First-principles data

CCCC* dissociation to 2 C2* on the Al/Rh termination of RhAl(110) / harmonic transition-state theory on RPBE//rev-vdW-DF2 / log10 kf(200 °C) in s⁻¹ -1.2 / log10 kf(300 °C) in s⁻¹ 1.3 / log10 kf(400 °C) in s⁻¹ 3.0 / log10 of the reverse reaction rate per site in s⁻¹ at unit coverages and 300 °C -2.0
NH₃* dissociation to NH₂* + H* on O/Ru(10-15) with 8.9 O atoms/nm², 1.35 nm² cell / harmonic transition-state theory on optB88-vdW//rev-vdW-DF2 (remark: the same calculation in rev-vdW-DF2 missed its lab check on clean surfaces' barriers; the layer rearranges into a higher form than its reference, and a lower one may exist; the barrier may be too high, as the path starts above the reactants' lowest state; the search may have missed a lower arrangement of the layer) / log10 kf(200 °C) in s⁻¹ -3.6 / log10 kf(300 °C) in s⁻¹ -0.7 / log10 kf(400 °C) in s⁻¹ 1.4 / log10 of the reverse reaction rate per site in s⁻¹ at unit coverages and 300 °C 3.8